Simulation summary

calcium aluminum oxide (Ca3AlO) (space group Pm-3m), +1% uniaxial strain along [110], other dimensions held by r2SCAN meta-GGA => calculated band gap 0.00 eV
Ti4GeSi7 (space group P4mm) by rev-vdW-DF2 => calculated band gap 0.00 eV